Computed values

crystal & method & energy difference ΔE with respect to the starting configuration [eV] \\
\hline
Si: silicon with 3 Si added, in charge state +2, structure ec8834 & PBEsol & 0.30 \\
HfO2: polar orthorhombic HfO2 with 1 C, 1 Ti and 1 H added, and 1 Hf removed, in charge state +1, structure 50a7db & PBEsol & -1.30 \\